Computed values

- breakdown of Mo(CH2CHCH2)(CO)2 already adsorbed on molybdenum (321) into Mo(CH2CHCH2)(CO)* and CO*: optB88-vdW//rev-vdW-DF2 (remark: the same calculation in rev-vdW-DF2 missed its lab check; the saddle has no imaginary mode on a rigid slab) reaction barrier measured from the adsorbed reactant 0.57 eV
- the reaction SiHI* → SiH* + I* on Si-terminated C49-TiSi2(021) (axes a < c < b): r2SCAN+rVV10//rev-vdW-DF2 (remark: the same calculation in rev-vdW-DF2 missed its lab check) reaction barrier measured from the adsorbed reactant 0.28 eV